Simulation summary

HISS run on beta-Ga2O3 (C2/m), vacancy of O next to interstitial H, on the O site with 3 Ga neighbours at a mean 1.91 Å, net spin 1 μB at charge +2 and 0 μB at charge +1, in a metastable form at charge +2 (remark: one charge is never the lowest (negative U); the pair isn't bound at some charges; such barriers missed their lab check, and real ones can be far lower) finished: classical capture barrier from the configuration-coordinate curves (electron capture at charge +2) = 1.53 eV
PBE0-D3(BJ)//ωB97X-D3(BJ) run on the gas-phase dissociative electron attachment e⁻ + S(O)H2 → S(O)H + H⁻ (remark: not checked against measurements) finished: thermochemical threshold energy at 0 K = 1.71 eV
r2SCAN+rVV10//rev-vdW-DF2 run on Si_ad on TiAl(110) (γ phase, Al-terminated) (remark: the same calculation in rev-vdW-DF2 missed its lab check; the slab's lower magnetic state isn't used) finished: formation energy (against SiH4(g) and H2(g)) = -0.16 eV
r2SCAN on HSE06 geometries run on diamond cubic Si (Fd-3m), interstitial Nb (Nb_{i}), charge 0, spin 1/2, about C3v symmetry, nucleus: Si with 4 Si at 2.33 to 2.35 Å, 4.53 Å from the atom with the most spin, mean of 3 alike (remark: sensitive to the k-mesh) finished: net spin on the atom (in its Voronoi cell) = 0.005 electrons
ωB97M-V//ωB97X-D3(BJ) run on the gas-phase ion-pair formation e⁻ + CoClBr → CoBr⁺ + Cl⁻ + e⁻ (remark: not checked against measurements) finished: thermochemical threshold energy at 0 K = 9.15 eV
r2SCAN run on amorphous ternary oxide containing indium and gallium in a mole ratio of 1 to 1, O atom (bonded to 2 In and 1 Ga; 3.32 Å from the defect) at interstitial H (charge -1; as H on metal; nearest metals In at 1.8 Å, Ga at 2.7 Å, In at 2.8 Å, Ga at 2.9 Å and Ga at 3.1 Å) (remark: not checked against measurements; a learned potential made the glass; usually not the lowest form at this charge; without the cell's charged background, about 0.2 eV higher per unit of positive charge; with the core hole its sign may differ) finished: initial-state O 1s binding-energy shift (relative to its element's mean in the defect-free film) = -0.64 eV, initial-state O 1s binding-energy shift (relative to the same atom without the defect) = -0.02 eV
rev-vdW-DF2 run on N substituting for one Si atom at a depth of 5.3 Å in Si-terminated ZrSi2(021), axes c < a < b finished: height of N above the clean surface's top atoms = -5.26 Å, displacement of N from the lattice site = 0.76 Å, distance from N to the nearest Si = 1.89 Å, distance from N to the nearest Zr = 2.31 Å, Bader charge of N = -1.79 e, largest displacement of a host atom = 0.29 Å
PBEsol ΔSCF on r2SCAN+rVV10 geometries run on amorphous Si3N4 with areal densities of 4.3 × 10¹⁴ NH2/cm² and 4.3 × 10¹⁴ NH/cm², surface N atom (bonded to H and 2 Si, and to Si of the adsorbate; 1.0 Å below the adsorbate-free surface's top heavy atom) beside intact adsorbed SiH2I2, adsorbed at a surface density of 0.86 × 10¹⁴ per cm² (remark: its lab check passed, but had no case like this; one small patch, and a learned potential made the glass; the surface is metastable, as it has a lower form; partly dissociated, with a bond stretched by over 18%) finished: core-level N 1s binding energy (from the vacuum level of the adsorbate-free surface, calibrated to one measured line) = 402.51 eV, core-level N 1s binding-energy shift (relative to the substrate's own line) = 1.35 eV
ωB97M-V/SMD//B3LYP-D4 run on the aqueous oxidation of the Si-Si bond of SiH(SiH3)2-SiH3 (a cluster model of silicon) by H2O2 with HCl, 3 further explicit waters, etchant at 1 mol/L, its parts already together, one-step oxidation (remark: this method missed its lab check; the change with temperature is unreliable) finished: Gibbs energy barrier at 80 °C (largest rise from the reactants or any minimum reached first) = 152.8 kJ/mol, log10 of the Eyring rate per bond in s⁻¹ (80 °C, 1 mol/L of preassociated etchant) = -9.7
r2SCAN on r2SCAN+rVV10 geometries run on a-SiN:H ([H] = 20 at.%, cell composition Si44N62H26), reaction Si-H + HBr → Si-Br + H2 of one molecule with one Si-H bond, single site chosen for low TS energy, bond length: 1.48 Å, attacked Si coordination: H 1.48 Å, N 1.74 Å, N 1.75 Å, N 1.78 Å, leaving H coordination: 1 Si (remark: not checked against measurements; the glass is a bond-switching model) finished: energy of the molecule beside the bond before it reacts (relative to the free gas and the empty glass) = -0.39 eV
HSE06 on r2SCAN geometries run on amorphous In-Zn oxide (In:Zn = 1:1), In atom (with a share of the trapped electrons; neighbours O at 2.17, 2.18, 2.19, 2.49 and 2.53 Å; nearest metal Zn at 2.98 Å; 1.95 Å from the defect) at an O vacancy (charge 0; the missing O was bonded to 2 In and 2 Zn; nearest metals Zn at 1.6 Å, In at 2.0 Å, Zn at 2.1 Å, In at 2.3 Å and Zn at 3.4 Å) (remark: such values missed their lab check, which had only other elements; a learned potential made the glass; it may ionize in a larger cell) finished: quadrupole coupling C_Q of ¹¹⁵In = 209 MHz, field-gradient asymmetry η = 0.24
ωB97M-V//ωB97X-D3(BJ) run on gas-phase dissociation NHMe → CH2=NH + H, parent molecule: methylaminyl radical (remark: not checked against measurements) finished: bond dissociation energy at 0 K = 1.32 eV